Computed values

Sc3AlN4 in C2/m, (010) surface, 6.2 Å film
functional: optB88-vdW
remark: doubtful: the cells may differ in a second way, such as a distortion that only some of them made, so their differences needn't come from the stated change
electron affinity: 2.40 eV

Li2TaNbO6 in R-3, (11-20) surface plane, d_slab = 7.8 Å
functional: HSE06@PBE
electron affinity: 3.50 eV

ordered ZnS0.5Se0.5 in R3m, (11-20) surface plane, d_slab = 5.8 Å
functional: PBE+D3(BJ)
electron affinity: 3.61 eV

ordered Ge0.5Si0.5O2 in P2_1, (100) surface plane, d_slab = 4.3 Å
functional: HSE06@PBE
electron affinity: 3.48 eV

Hf3S5Se in Cm, atomically thin sheet, 1 layer thick
functional: PBE+D3(BJ)
electron affinity: 5.10 eV

ordered Sn0.5Si0.5O2 in P-42_1m, (100) surface plane, d_slab = 4.4 Å
functional: DFT (LDA)
electron affinity: 5.58 eV

In3AlGa2Se3Te3, atomically thin sheet
functional: DFT-HSE06
remark: doubtful
electron affinity: 4.00 eV

Mo3Te4Se2, atomically thin sheet
functional: WC
electron affinity: 3.74 eV

BN, (110)-oriented film, thickness t ≈ 9 Å
functional: DFT-PBE
electron affinity: 4.35 eV

Zr4N4Cl3Br, neutral Cl vacancy (site 1 of 2) in a sheet, 36-atom cell
functional: r²SCAN+D3(BJ)
electron affinity: 4.46 eV

CdCl2 in R-3m, sheet, 2 layers
functional: r²SCAN+D3(BJ)
electron affinity: 3.87 eV

PAsO4 in Pnma, sheet, 3 layers
functional: HSE06@PBE
electron affinity: 4.17 eV

SnPtS4 in C2/m, atomically thin sheet, 2L
functional: MS2
electron affinity: 4.92 eV

Mg2CdZnS4 in R-3m, (11-20) surface plane, d_slab = 3.7 Å
functional: LAK
electron affinity: 3.48 eV

Al3BN4, atomically thin sheet
functional: rSCAN
electron affinity: 2.16 eV

ordered Mg0.5Cd0.5S in P3m1, (11-20) surface plane, d_slab = 6.1 Å
functional: DFT-PBEsol
electron affinity: 3.64 eV

ordered BiBr0.5I2.5, atomically thin sheet
functional: DFT-PBEsol
remark: doubtful
electron affinity: 4.01 eV

PtS2 in P-3m1, atomically thin sheet, 3L
functional: optB88-vdW
electron affinity: 4.85 eV

ZnGeAs2, (110)-oriented film, thickness t ≈ 8 Å
functional: DFT-PBEsol
electron affinity: 4.58 eV

WSiO4 in I4_1md, (110) surface plane, d_slab = 6.5 Å
functional: DFT-r2SCAN
electron affinity: 4.33 eV

ilmenite NaSbO3 in R-3, (10-11) surface, 4.5 Å film
functional: DFT-r2SCAN
electron affinity: 3.88 eV

rock-salt PbSe in Fm-3m, (001) surface plane, d_slab = 12.4 Å
functional: DFT-PBE
electron affinity: 3.49 eV
experimental value: PbSe (Fm-3m): electron affinity = 4.2 eV

GeSi2N4 in P21/m, (010) surface, 5.9 Å film
functional: PBE0@PBE
electron affinity: 3.82 eV

α-cristobalite-like CO2 in P4_12_12, (100) surface plane, d_slab = 8.1 Å
functional: DFT (LDA)
electron affinity: 3.95 eV